With r²SCAN + Landauer transport, we obtain for interstitial C solute at the 48.9° asymmetric Σ51 GB, (1 -4 0)/(-10 -2 7), in bcc Mo (rank 90 among 123 sites, lowest MLIP energy first, solute density 0.81 nm⁻²) (remark: this method missed its lab check on pure metals' clean boundaries) an increase in resistance-area product over the clean boundary of 0.020 fΩ m², a RA product of 1.04 fΩ m², an average reflection probability R for electrons incident from the (1 -4 0) grain of 56.8 %, an average reflection probability R for electrons incident from the (-10 -2 7) grain of 54.7 % and a ballistic Landauer conductance per unit area of 0.5368 ×10¹⁵ S/m².

With PBEsol + Landauer transport, we obtain for the C atom occupying a grain-boundary interstice in hcp Ru, asymmetric 70° boundary, (10 -6 -4 1)/(8 -6 -2 -9) (rank 89 among 94 sites, lowest MLIP energy first, solute density 0.99 nm⁻²) (remark: the same calculation in r2SCAN missed its lab check on pure metals' clean boundaries) an increase in resistance-area product over the clean boundary of 0.085 fΩ m², a RA product of 0.848 fΩ m², an average reflection probability R for electrons incident from the (10 -6 -4 1) grain of 54.3 %, an average reflection probability R for electrons incident from the (8 -6 -2 -9) grain of 59.9 % and a ballistic Landauer conductance per unit area of 0.6737 ×10¹⁵ S/m².

With PBEsol + Landauer transport, we obtain for O at the Σ5 (310)[001] symmetric tilt grain boundary of Cu (fcc) (interstitial solute, areal density 1.24 nm⁻²) (remark: the same calculation in r2SCAN missed its lab check on pure metals' clean boundaries) an increase in resistance-area product over the clean boundary of 0.151 fΩ m², a RA product of 0.303 fΩ m², a mean electron reflectance of 25.8 % and a ballistic Landauer conductance per unit area of 0.8517 ×10¹⁵ S/m².